the gas-phase reaction SiF(CH3)3 → SiF(CH2)(CH3)2 + H / ωB97M(2)//PBE0-D3(BJ) (remark: not checked against measurements) / enthalpy change for the reaction at 298 K 429.0 kJ/mol
initially clean α-Al2O3(0001) surface after adsorption of 15.3 HCl molecules per nm², surface unit cell of 1.37 nm² / r2SCAN+rVV10 (remark: a rebuilt layer, which a real surface needn't reach) / shift of the vacuum level from the unmodified surface, relative to the potential deep in the slab 2.84 eV
HCl/Ge(100) at a coverage of 3.1 HCl per nm², starting from the clean p(2×2) buckled-dimer surface, reaction HCl(g) → HCl(surface, split or whole), surface unit cell of 1.28 nm² / RPBE//r2SCAN+rVV10 (remark: r2SCAN+rVV10 missed its lab check on metals) / mean ΔE_rxn from zero up to this coverage -1.30 eV / ΔE_r averaged over the coverage interval starting at 1.6 nm⁻² and ending at this coverage -1.30 eV
NiAl (Pm-3m), Zr on Ni's site at the antiphase boundary on (112), with a shift of 1/2[11-1] / RPBE on r2SCAN geometries (remark: not checked against measurements; the reference site may not be converged; may be too low, as whole planes slid) / E_seg at the site nearest the fault plane, negative for binding -1.404 eV
Br transfer from adsorbed Al(N(CH3)2)3Br to the Al-terminated Al3Ta(110) surface to leave adsorbed Al(N(CH3)2)3 / RPBE//rev-vdW-DF2 / E_a from the adsorbed reactant 0.43 eV
gaseous InMe2(CF3)⁺, doublet, cation of: dimethyl(trifluoromethyl)indium / ωB97X-D3(BJ) / zero-point energy correction 2.326 eV
IGZO (P2/m), defect pair of a nitrogen dopant on an oxygen site and an oxygen vacancy, ordered cation distribution, stable (not metastable) configuration for each charge state / DD-r2SCAN (remark: not checked against measurements) / min eig(P_ij), elastic dipole tensor, q = +1, E_F − E_VBM = 0 (positive for expansion) 1.4 eV / intermediate principal component of the defect elastic dipole in charge state +1, Fermi energy at the valence-band maximum, positive for a defect that expands the host 2.0 eV / most positive principal value of the elastic dipole tensor for charge state +1, Fermi level pinned at the VBM (positive for an expansive defect) 8.8 eV
rutile germanium oxide, germanium vacancy, charge -2, spin 1, about Ci symmetry, nucleus: O with 2 Ge at 1.90 Å, with the most spin, mean of 2 alike / r2SCAN on HSE06 geometries (remark: the sign means little, as η is near 1) / ¹⁷O NQCC -11.6 MHz
isolated neutral Ne–Ca diatomic system, pair potential normalized to the Coulomb repulsion of the bare nuclei, lowest electronic state obtained / scalar-relativistic r2SCAN (remark: not checked against measurements) / φ(r = 0.4 Å) 0.131 / φ(r = 0.45 Å) 0.110 / φ(r = 0.5 Å) 0.0902 / φ(r = 0.6 Å) 0.0600 / φ(r = 0.7 Å) 0.0412 / φ(r = 0.8 Å) 0.0296
molybdenum mononitride (Pnma), solute Ru atoms, rich limits from the elemental reference phases or the onset of spontaneous vacancy formation, neglecting secondary compound phases / optB86b-vdW on r2SCAN geometries (remark: not checked against measurements; the perfect host can distort, which makes this less sure; this route is in doubt) / equilibrium E_a for interstitial diffusion from the ground-state site, Mo-rich 7.70 eV / equilibrium E_a for interstitial diffusion from the ground-state site, N-rich 8.77 eV
NiCl2(10-14), reaction Ni* + 2 Cl* + CH3SH(g) → Ni vacancy + NiCl(SCH3)(g) + HCl(g) at a top Ni atom (originally bonded to 5 Cl), 1.44 nm² cell / ωB97M-V//r2SCAN+rVV10 (remark: r2SCAN+rVV10 missed its lab check on which materials etch) / ΔE_rxn per atom removed (overall reaction) 3.95 eV
WSi2(112) (tetragonal, Si termination) with Cl on one top-plane Si site, Cl displaced from the lattice site after relaxation / r2SCAN+rVV10 on rescaled rev-vdW-DF2 geometries (remark: the same calculation in rev-vdW-DF2 missed its lab check on pure metals; metastable, as the impurity lies lower away from the site) / formation energy of substitutional Cl on the Si site relative to HCl(g) − 1/2 H2(g) and Si(s) -0.43 eV / solute segregation energy (zero at the corresponding site 4.4 Å deep, negative where this site is more stable) -4.71 eV
Al (Fm-3m), N migration by the interstitial mechanism, at the highest saddle for diffusion in three dimensions, N next to 4 Al / DFT-r2SCAN (remark: rough, from a coarse k-mesh) / trace of the relaxation volume tensor 7.8 Å^3
aqueous Si(NH2)3-NHSi(CH3)3 + OH⁻ reaction (Si–N cleavage, SiCN cluster model), associative attack at 1 molar etchant, with 3 more water molecules included explicitly / r2SCAN-D4/SMD//B3LYP-D4 (remark: this method missed its lab check; the change with temperature is unreliable; ωB97M-V's Si-N barriers are far below those from measured etch rates) / log₁₀(k_TST/s⁻¹) per bond (80 °C, [etchant] = 1 M) 0.8
H2O* → OH* + H* on Mo(110) precovered with 2.7 CH2CHCH2/nm², 1.12 nm² surface supercell / r2SCAN+rVV10//rev-vdW-DF2 (remark: the same calculation in rev-vdW-DF2 missed its lab check on clean surfaces' barriers; any barrier to entering the layer is left out) / transition-state energy relative to the gas-phase reactant -0.27 eV
cubic strontium titanium oxide (Pm-3m), interstitial tantalum atom / DFT-HSE06 (remark: this charge state isn't settled) / distance between Ta and its nearest neighbor O in the +5 charge state 1.82 Å